DFT results

When Zn2Al3InO8 (R-3m) is calculated with SevenNet-0 (machine-learned potential), the cell volume per atom is 10.6 Å³/atom. We ran PET-OMat-S (machine-learned potential) on NaInS₂ (R3m, No. 160) and found that its lowest ω_opt(Γ) (< 0 if imaginary) is 98.05 cm^-1.